When a neutral carbon interstitial (C_i) in TiV3O6 in R3m (cell size N_atoms = 30) is calculated with r2SCAN, the mean density of states in a window of roughly ±0.4 eV centred on EF is 0.281 states/eV per atom, the spin polarization near the Fermi level is 7.35 % and the total spin moment per cell is 4.287 Bohr magnetons.
When TiAuCu2 in Fm-3m is calculated with OFR2, the mean density of states in a window of roughly ±0.4 eV centred on EF is 0.596 states/eV per atom.
We ran HSE06 on a neutral molybdenum-on-tantalum antisite defect (Mo_Ta) (site 3 of 3) in Ta5Mo3 in P4/mmm (cell size N_atoms = 32) and found that its mean density of states in a window of roughly ±0.4 eV centred on EF is 0.751 states/eV per atom.
We ran r2SCAN+D3(BJ) on Ca3YZr2N6 in C2/m and found that its mean density of states in a window of roughly ±0.4 eV centred on EF is 0.569 states/eV per atom.
When Ti3GaC in Cmmm is calculated with HISS, the mean density of states in a window of roughly ±0.4 eV centred on EF is 0.424 states/eV per atom.
We ran r2SCAN on mercury substituting for aluminum (Hg_Al) in ZrAgAl in P63/mmc (sublattice concentration 1/12) and found that its mean density of states in a window of roughly ±0.4 eV centred on EF is 0.680 states/eV per atom.
We ran PBEsol on a neutral cobalt monovacancy (V_Co) in Ba2UCoS6 in Fm-3m (cell size N_atoms = 40) and found that its mean density of states in a window of roughly ±0.4 eV centred on EF is 0.659 states/eV per atom, its spin polarization near the Fermi level is 13.44 %, its total spin moment per cell is 0.980 Bohr magnetons and its largest on-site spin moment is 0.548 Bohr magnetons.
When BaMg4Ge2Si in P4/mmm is calculated with PBEsol, the mean density of states in a window of roughly ±0.4 eV centred on EF is 0.198 states/eV per atom.
When indium substituting for strontium (In_Sr) in orthorhombic SrCuO2 (sublattice concentration 1/8) is calculated with PBEsol, the mean density of states in a window of roughly ±0.4 eV centred on EF is 0.229 states/eV per atom.
We ran HSE06 on CoNi2Cu5 in Pm and found that its mean density of states in a window of roughly ±0.4 eV centred on EF is 0.260 states/eV per atom, its spin polarization near the Fermi level is -18.21 % and its largest on-site spin moment is 2.186 Bohr magnetons.
We ran PBEsol+D3(BJ) on gallium substituting for mercury (Ga_Hg) in HgGeSe in P3m1 (25% Ga doping) and found that its mean density of states in a window of roughly ±0.4 eV centred on EF is 0.302 states/eV per atom.
We ran r2SCAN+SOC on a neutral iridium monovacancy (V_Ir) in Y2IrRh in P4/mmm (cell size N_atoms = 32) and found that its mean density of states in a window of roughly ±0.4 eV centred on EF is 0.448 states/eV per atom.
When iodine substituting for tellurium (I_Te) (site 1 of 2) in Y8GeP3Te4 in R-3m (sublattice concentration 1/8) is calculated with vdW-DF2, the mean density of states in a window of roughly ±0.4 eV centred on EF is 0.374 states/eV per atom.
When germanium substituting for silicon (Ge_Si) in NiSiP2 in P3m1 (sublattice concentration 1/9) is calculated with PBEsol, the mean density of states in a window of roughly ±0.4 eV centred on EF is 0.365 states/eV per atom.
We ran HSE06 on a neutral magnesium-on-gallium antisite defect (Mg_Ga) in MgPd5Ga2 in I4/mmm (cell size N_atoms = 32) and found that its mean density of states in a window of roughly ±0.4 eV centred on EF is 0.197 states/eV per atom.
We ran optPBE-vdW on Ru substituting for Co in Mn2Fe5Co in I4/mmm (1 in 4) and found that its mean density of states in a window of roughly ±0.4 eV centred on EF is 1.294 states/eV per atom, its spin polarization near the Fermi level is 28.62 %, its total spin moment per cell is 65.77 Bohr magnetons and its largest on-site spin moment is 2.346 Bohr magnetons.